{"compound": "Pt2RhCu9", "space_group": "P4/mmm", "method": "GGA-PBEsol", "density of states within about 0.4 eV of the Fermi level [states/eV per atom]": 0.556}
{"compound": "B1 In1 N2", "space_group": "R3m", "method": "GGA-PBE", "mean electron mass [electron masses]": 0.12}